Simulation summary

[r2SCAN+rVV10] SnCl4·2H2O in Pbcn: electrons per atom (filled shells, Sn 5s) = 1.0, band centre from the valence band top (filled shells, Sn 5s) = -8.08 eV, electrons per atom (filled shells, Sn 5p) = 1.1, band centre from the valence band top (filled shells, Sn 5p) = -3.73 eV, electrons per atom (filled shells, O 2p) = 5.0, band centre from the valence band top (filled shells, O 2p) = -4.92 eV
[r²SCAN] full-Heusler InCrCo2: magnetic moment = 0.00 μB per atom; vs experiment: saturation moment per atom = 0.295 μB (at 4.2 or 5 K)
[r2SCAN+rVV10] TiNaCsBr6 in P312: calculated band gap = 2.02 eV
[r²SCAN] Y2TiRh5B2 in P4/mbm: permittivity at 633 nm (ε1) = 5.1, permittivity at 633 nm (ε2) = 17
[r²SCAN] Ti2Hf2N3 in C2/m: interband ε2 (0.5 eV) = 68, interband ε2 (0.75 eV) = 39, interband ε2 (1 eV) = 32, interband ε2 (1.25 eV) = 21, interband ε2 (1.5 eV) = 19, interband ε2 (2 eV) = 16
[r2SCAN shifted to the HSE06 gap] RuSr2H6 in Fm-3m: onset of direct absorption at 10 per μm = 5.21 eV, direct absorption at 589 nm = 0.00 per μm, efficiency of an ideal solar cell 0.5 μm thick by direct absorption = 0.0 %
[r²SCAN] La3InC in Pm-3m: bulk modulus = 59 GPa
[r²SCAN] In6CoBa in P4/mmm: states at the Fermi level = 0.27 per eV per atom
[r2SCAN+U] NpPbAg2Br8 in P-1: energy above hull = 18 meV/atom, density = 5.32 g/cm³
[r2SCAN+U+rVV10] VRb3Cl6 in C2/c: formation energy = -2.01 eV per atom
[r2SCAN shifted to the HSE06 gap] V4InCuS8 in I-4m2: refractive index at long wavelengths = 3.15, electronic permittivity = 9.94, refractive index at 589 nm = 3.06, birefringence at long wavelengths = 0.038, birefringence at 589 nm = 0.831, onset of direct absorption at 1 per μm = 1.63 eV
[r²SCAN] RuAmSr2O6 in P21/c: site moments (Am) = 4.78 μB, site moments (Ru) = -1.25 μB